DFT-PBEsol gives Sc3Ir2Ga (P4/mmm) (remark: doubtful: two programs disagree under PBEsol) a ħω_p,ab of 3.094 eV and a bulk resistivity × MFP, basal plane of 21.86 10⁻¹⁶ Ω m².
PET-OMat-S (machine-learned potential) predicts that In2BAlSb2P2 (P1) has a K0 of 63 GPa.
rVV10 gives NaVOBr3Cl (P1) a K0 of 16 GPa.
HSE06+BSE predicts that BeCN2 (I-4m2) (+1.5% biaxial strain in the (001) plane) has an electron–hole binding energy of the lowest direct excitonic state of 1.265 eV and a n_BSE(589 nm) of 1.995.
DFT-r2SCAN predicts that CSi2 (Imm2) has a volume of 12.9 A^3/atom.
PET-OMAD-S (machine-learned potential) predicts that Cs2BaMg2S4 (C2/m) has a lowest Γ-point phonon frequency excluding acoustic modes (imaginary reported as negative) of 37.51 cm⁻¹.
DFT-PBEsol predicts that Cd3SnTe4 (R-3m) (remark: without LO-TO splitting) has a highest Γ-point phonon frequency of 144 cm⁻¹.
MACE-MPA-0 (machine-learned potential) predicts that La2Zn2AsSbO2 (P4mm) (+1.6% biaxial strain in the (001) plane) has a lowest Γ-point phonon frequency excluding acoustic modes (imaginary reported as negative) of 49.25 cm⁻¹.
BEEF-vdW predicts that Hf4AgC2S (P-6m2) has a formation energy of -0.93 eV/atom.
DFT-r2SCAN predicts that BeZnSe2 (I-42d) (on the lattice of BeCdSe2) has a mean nearest-neighbour distance of 2.389 angstrom and an average Zn-site bond length (4 nearest neighbors) of 2.539 angstrom.
DFT-PBEsol predicts that LaLu3Se4F4 (Imm2) (on the lattice of LaLu3S4F4) has a lowest Γ-point phonon frequency excluding acoustic modes (imaginary reported as negative) of 79.97 cm⁻¹, a one-third of the trace of the high-frequency dielectric tensor of 7.065 and a static refractive index n(0) averaged over directions of 2.658.
rVV10 gives Pt3Se4S2 (C2/m) a volume of 21.0 A^3/atom.
DFT-PBEsol gives KNaZn2As2 (P-3m1) a formation energy of -0.41 eV/atom.
EAM (force field) gives Fe2Co3Ni (P4mm) a G_VRH of 51.58 GPa, a Hill-averaged Young's modulus of 138.9 GPa, an elastic stiffness coefficient c11 of 255.2 GPa, an elastic stiffness coefficient c12 of 62.16 GPa, an elastic stiffness coefficient c13 of 140.6 GPa and an elastic stiffness coefficient c33 of 163.8 GPa.
DFT-HSE06 predicts that Na2NiPd2Se4 (Fmmm) has a volume of 22.7 A^3/atom.
mBEEF gives Hf2ZrS6 (Cm) a formation energy of -1.65 eV/atom.
DFT-r2SCAN gives RhPt5 (C2/m) (uniaxial strain ∥ [100]: +2.4%) a d_max from Pt to its first coordination shell of 2.838 angstrom and a mean strain normal to the load axis of -0.891 %.
DFT-HSE06 gives ordered Mg0.5Hg0.5Te (Pmn21) a calculated Eg of 1.29 eV.
DFT (LDA) gives RbScC2S6 (R-3) a calculated Eg of 0.87 eV.
DFT-PBEsol gives BaLu2Ag3 (P4/mmm) a K0 of 58 GPa.
DFT (LDA) gives TiCo2In (Fm-3m) a lowest Γ-point phonon frequency excluding acoustic modes (imaginary reported as negative) of 200.1 cm⁻¹.
DFT-HSE06 predicts that PbCd3Se4 (Cm) has a cell parameter a of 15.74 angstrom, a lattice parameter b of 4.416 angstrom, a unit cell dimension c of 7.255 angstrom, a density of 5.978 g/cm^3, a mean nearest-neighbour distance of 2.675 angstrom and a lattice angle β of the conventional cell of 108.6 °.
DFT-HSE06 predicts that BaYB2O6 (R-3) has a lowest Γ-point phonon frequency excluding acoustic modes (imaginary reported as negative) of 53.01 cm⁻¹.
DFT-HSE06 gives AgTaO3 (C2/m) (+0.8% biaxial strain in the (010) plane) a calculated lowest direct bandgap of 3.252 eV.